## regular Si-Si bond with added 2 H near the interface of nitrided SiO2 on Si(001), 1.2 Å into the Si from interface 1
HSE06 results
remark: one site in one model; one charge is only metastable; this method missed its lab check
transition level above valence band of Si (+2/0): -0.32 eV
transition level above valence band of Si (+1/0): -1.24 eV

## H/Si0.5Ge0.5(100)-(2×1) (two H per dimer, one on each atom), methylsilane adsorbed, 1.22 nm² cell, gas at 10 Pa
transition-state theory on optB88-vdW//r²SCAN+rVV10 results
remark: not checked against measurements; one random arrangement of the alloy
log10 of the equilibrium fractional coverage by the intact molecule, ignoring reactions (250 °C): -8.2

## additional N atom in a-Ta2N, in one cell, at the highest saddle of the easiest endless path, with nearby atoms Ta 1.99, Ta 2.13, Ta 2.17 Å away, without zero-point energy
PBEsol on rescaled r²SCAN geometries results
remark: not checked against measurements; exchange with the host's own atoms wasn't searched, and may be easier; for H in metallic glasses such barriers are mostly above the measured ones; a learned potential made the glass
activation energy of permeation (per atom, from N2 gas): -0.13 eV
activation energy of diffusion: 2.21 eV

## orthorhombic Ni5Al3 (space group Cmmm, #65), Ni–Al vacancy pair, with the a axis shorter than b
RPBE + transition-state theory with r²SCAN vibrations results
remark: the same calculation in r2SCAN missed its lab check on diffusion in compounds; a lower path may exist
log10 of the defect's own diffusion coefficient in cm²/s at 300 °C (along a): -13.6

## Ca–Pt pair (neutral atoms, isolated), lowest electronic state found, positive if the Pt end is positive
scalar-relativistic r²SCAN results
dipole moment (0.3 Å apart): 3.34 D
dipole moment (0.35 Å apart): 2.92 D
dipole moment (0.4 Å apart): 2.13 D
dipole moment (0.45 Å apart): -0.30 D
dipole moment (0.5 Å apart): -1.37 D
dipole moment (0.6 Å apart): -1.60 D

## B substituting for Si at the coincidence interface of tetragonal MoSi2(110) with β-Si3N4(0001), substituting on the most compressed Si site, one solute atom per 0.53 nm², matched at 3:1 surface cells, rotated by 29.9°, Si3N4 strained by 3.1% and 2.8%
r²SCAN results
remark: not checked against measurements; an idealized interface, with no sites tried inside the Si3N4; the solute relaxes over 1 Å off that site
segregation energy from a substitutional site in bulk MoSi2 (negative if bound): -0.91 eV

## bixbyite In2O3 (space group Ia-3), Al on In's site, charge +1, spin 1/2, on the In site with 6 O at a mean 2.19 Å, about C2 symmetry, nucleus: O with 1 Al at 1.93 Å and 2 In at 2.33 to 2.34 Å, with the most spin, mean of 2 alike
HSE06 results
net p spin on the atom (in its PAW sphere): 0.401 electrons

## Pt on S's site in free-standing monolayer 1T-PtS2
r²SCAN+rVV10 + SOC results
remark: such values missed their lab check
transition level above valence band (0/-1): 2.31 eV
transition level below conduction band (0/-1): -0.29 eV
transition level relative to the vacuum level (0/-1): -4.29 eV

## amorphous indium gallium oxide with an atomic In:Ga ratio of 1:1, In atom (neighbours O at 2.06, 2.11, 2.12, 2.28 and 2.37 Å; nearest metal In at 3.20 Å; 2.33 Å from the defect) at an O vacancy (charge +1; the missing O was bonded to 2 In and 1 Ga; nearest metals In at 2.1 Å, In at 2.3 Å, Ga at 3.3 Å, In at 3.4 Å and In at 3.6 Å)
r²SCAN results
remark: a learned potential made the glass; it may ionize in a larger cell; this form is never the stable one in HSE06
net s spin on the atom (in its PAW sphere): 0.016 electrons
net p spin on the atom (in its PAW sphere): 0.005 electrons
net d spin on the atom (in its PAW sphere): 0.002 electrons

## amorphous InGaZnO4 with a surface OH density of 6.9 nm⁻², N atom (bonded to 3 H, and to Ga of the surface; donating an H bond to O) of intact adsorbed NH3, coverage 0.86 per nm²
HSE06 ΔSCF on r²SCAN+rVV10 geometries results
remark: not checked against measurements; one small patch, and a learned potential made the glass; the surface is metastable, as it has a lower form
core-level N 1s binding-energy shift (relative to N bonded to 3 H in gaseous NH3): -0.08 eV

## gas-phase reaction Ca(OAc)2 → Ca(OAc) + OAc
ωB97M-V//PBE0-D3(BJ) results
remark: not checked against measurements
bond dissociation enthalpy at 298 K: 562.9 kJ/mol
Gibbs energy of reaction at 298 K and 1 bar: 510 kJ/mol
Gibbs energy of reaction at 500 K and 1 bar: 471 kJ/mol
Gibbs energy of reaction at 700 K and 1 bar: 433 kJ/mol

## reaction Ir(C2H4)2Cp(g) + 37/2 O3(g) → Ir(s) + C2H4(g) + 7 CO2(g) + 37/2 O2(g) + 9/2 H2O(g)
rev-vdW-DF2 results
remark: this method missed its lab check, putting depositions too far uphill
electronic reaction energy: -63.70 eV
reaction free energy with each gas at 1 bar (200 °C): -71.35 eV
reaction free energy with each gas at 1 bar (300 °C): -73.01 eV
reaction free energy with each gas at 1 bar (400 °C): -74.63 eV

## H-terminated Si(110) except at the reaction site, reaction SiH3CH3(g) → SiH2CH3* + H* (dissociative adsorption) at two bonded surface atoms (bare Si and bare Si), 1.25 nm² cell
transition-state theory on r²SCAN+rVV10 results
remark: this method missed its lab check on barriers
log10 of the rate constant of crossing the barrier in s⁻¹ (from the adsorbed state, 800 °C): 10.5
log10 of the rate constant of crossing the barrier in s⁻¹ (from the adsorbed state, 1000 °C): 10.8

## first-order saddle point on the gas-phase potential energy surface for Al(CH3)3 + HOSiH2OSiH2OH → Al(OSiH2OSiH2OH)(CH3)2 + CH4, singlet path; second reactant: a molecular model of a pair of neighbouring silanols; surface modeled: silica
ωB97X-D3(BJ) results
Al-C distance (breaking bond): 2.11 Å
Al-C Mayer bond order (breaking bond): 0.75
H-O distance (breaking bond): 1.10 Å
H-O Mayer bond order (breaking bond): 0.56
Al-O distance (forming bond): 1.96 Å
Al-O Mayer bond order (forming bond): 0.48

## cubic NiSi2 (space group Fm-3m, #225), freestanding 3.05 nm (110) film, 16 atomic layers
RPBE on rescaled r²SCAN geometries results
density of states at the Fermi level: 0.272 states/(eV atom)

## SiO2 (amorphous, Si-CH3 coverage 4.1 nm⁻²), O atom (in O4Ru; bonded to Ru, and to C of the surface) of reacted RuO4 (turned into CH3O4Ru (with CH3 from the slab, on Si)), coverage 0.69 per nm²
PBEsol ΔSCF on r²SCAN+rVV10 geometries results
remark: not checked against measurements; one small patch, and a learned potential made the glass; other products may be lower; less sure, as electrons probably drifted into a level that the hole pulls down
core-level O 1s binding-energy shift (relative to O bonded to Ru in gaseous RuO4): -1.72 eV

## perovskite SrHfO3 with 2 interstitial H and 1 Sr vacancy in 8 formula units, lowest arrangement found, stress-free, space group Pm, pseudocubic axes a ≤ b ≤ c, single domain at 0 K and fixed strain
GGA-PBEsol results
remark: the same calculation in r2SCAN+rVV10 missed its lab check
mean static permittivity: 28.1
static permittivity along a: 28.9
static permittivity along b: 27.8
static permittivity along c: 27.5

## AlN, vacancy–hydrogen defect pair (V_Al–H_i), charge -2, atom: N with 1 H at 1.04 Å and 3 Al at 1.88 to 1.90 Å, 1.0 Å from the defect
PBEsol ΔSCF on r²SCAN geometries results
remark: such values missed their lab check
core-level N 1s binding-energy shift (relative to the perfect crystal): -0.19 eV

## freestanding anatase (I41/amd) TiO2 (001) slab with 6 cation layers, at -2% biaxial strain, bare
r²SCAN on r²SCAN+rVV10 geometries results
remark: not checked against measurements; these methods wrongly put other TiO2 phases below rutile
energy relative to the bulk rutile (P42/mnm) phase without strain: 295.0 meV per cation
energy of the equally strained crystal that it was cut from relative to the bulk rutile (P42/mnm) phase without strain: -16.3 meV per cation

## amorphous indium gallium zinc oxide with an atomic ratio of In:Ga:Zn = 1:3:2, Ga atom (bonded to 4 O; 3.97 Å from the defect) at interstitial H (charge +1; as a hydroxyl; nearest metals Zn at 2.4 Å, Zn at 2.5 Å, In at 2.6 Å, Zn at 2.7 Å and Zn at 3.0 Å)
r²SCAN results
remark: not checked against measurements; a learned potential made the glass; without the cell's charged background, about 0.2 eV higher per unit of positive charge; with the core hole its sign may differ
initial-state Ga 1s binding-energy shift (relative to its element's mean in the defect-free film): 0.14 eV
initial-state Ga 1s binding-energy shift (relative to the same atom without the defect): 0.16 eV

## N_O in amorphous In-Ga-Zn-O (In:Ga:Zn = 2:2:1), at an O site originally bonded to In at 2.04 Å, In at 2.06 Å, In at 2.07 Å
DD-PBE0 results
remark: a learned potential made the glass; not checked against measurements, and a related check on crystals missed; a single hole may be bound too weakly; one site in one model
effective correlation energy U: -0.05 eV

## clean Cu(111), reaction [C2H5S]* + HfCl4 → Cl* + [C2H5S]HfCl3 at a full inhibitor layer of ethanethiol (bound by EtSH → C2H5S* + ½ H2; 6.1 per nm²), 1.48 nm² cell, gas at 10 Pa
transition-state theory on optB88-vdW//r²SCAN+rVV10 results
remark: not checked against measurements; a lower path may exist; from a constrained structure, not a true saddle; the separated products may be too high; the top may be a constrained point on the way into the layer; with estimated vibrations
log10 of the net rate per site in s⁻¹, ignoring competing reactions (150 °C): -10.7
log10 of the net rate per site in s⁻¹, ignoring competing reactions (250 °C): -8.7
log10 of the net rate per site in s⁻¹, ignoring competing reactions (350 °C): -7.2

## an extra Rh atom in hydrogenated amorphous silicon carbide (SiC:H) with 42% H, mean over cells' lowest sites
r²SCAN results
remark: not checked against measurements; the glass is a bond-switching model; charge or spin leaves the guest in some cells
transition level above valence band (+1/0): 0.93 eV
transition level above valence band (0/-1): 1.38 eV

## the reaction Ni(CH2CHCH2)2* + H* → Ni(CH2CHCH2)* + CH3CHCH2* on Ni/Si-terminated NiSi(111)
optB88-vdW//rev-vdW-DF2 results
remark: the same calculation in rev-vdW-DF2 missed its lab check; a much lower path may exist
activation barrier from the separately adsorbed reactants: 1.55 eV